Computed values

compound	system	functional	remark	quadrupole coupling constant C_Q of ¹¹⁵In [MHz]
a-In-Zn-O (cation ratio In:Zn = 2:1)	In atom (bonded to 5 O; 3.95 Å from the defect) at interstitial H (charge -1; as H on metal; nearest metals Zn at 1.7 Å, In at 2.1 Å, In at 3.0 Å, Zn at 3.3 Å and In at 3.9 Å)	HSE06 on r2SCAN geometries	such values missed their lab check, which had only other elements; a learned potential made the glass; usually not the lowest form at this charge	184